{"formula": "4H-SiC", "case": "scandium-on-silicon substitution complexed with a silicon-on-carbon antisite defect, 4H polytype, charge 0, spin 1/2, on the quasi-cubic site of C and the quasi-cubic site of Si, about C3v symmetry, nucleus: Si with 3 Si at 2.17 to 2.18 Å and 1 Sc at 2.53 Å, part of the defect and with the most spin", "xc": "HSE", "Voronoi spin population of the atom [electrons]": 0.472, "integrated s spin density inside the atomic PAW sphere [electrons]": 0.019, "p-orbital spin population in the atom's PAW sphere [electrons]": 0.205, "integrated d spin density inside the atomic PAW sphere [electrons]": 0.002}
{"formula": "baddeleyite-type HfO₂", "case": "titanium-on-hafnium substitution complexed with an yttrium-on-hafnium substitution, charge 0, spin 1/2, about C1 symmetry, nucleus: Y with 7 O at 2.15 to 2.46 Å, part of the defect, 4.54 Å from the atom with the most spin", "xc": "r2SCAN on HSE06 geometries", "remark": "a lower, rearranged state exists", "Voronoi spin population of the atom [electrons]": 0.006}
{"formula": "Si", "case": "substitutional bismuth complexed with substitutional zinc, charge 0, spin 1/2, about Cs symmetry, nucleus: Si with 1 Zn at 2.33 Å and 3 Si at 2.33 to 2.35 Å, 4.03 Å from the atom with the most spin, mean of 2 alike", "xc": "DD-PBE0 on HSE06 geometries", "remark": "probably depends on the cell's size", "Voronoi spin population of the atom [electrons]": 0.037}
{"formula": "monoclinic ZrO₂", "sg": "P2₁/c", "case": "germanium-on-zirconium substitution complexed with a silicon-on-zirconium substitution, charge +1, spin 1/2, about C1 symmetry, nucleus: Zr with 7 O at 2.04 to 2.27 Å, 2.25 Å from the atom with the most spin", "xc": "PBEsol on HSE06 geometries", "Voronoi spin population of the atom [electrons]": -0.003}